Calculated properties

compound; space group; case; functional; RPBE ΔE_ads(*N) [eV]
EuNiIn2; Cmcm; (112) surface; RPBE; 0.47
AlB2W2(210) slab; P4/mbm; -; RPBE; -1.32